At the HSE06 level, Ba3Ti2Nb2O12 in R3m shows a net magnetic moment of 0.00 μB per atom.
According to r2SCAN, YCo4B2C in No. 65 has a bulk modulus of 175 GPa.
According to r²SCAN+rVV10, SnTe2 in No. 140 has a net magnetic moment of 0.00 μB per atom.
At the r²SCAN+rVV10 level, MoHg7As6P6O in P1 shows a bulk modulus of 29 GPa.